* tetragonal Hf₂Ge (I4/mcm, #140), Mg on the Hf site, 1/16 substitution: r²SCAN substitution energy 1.85 eV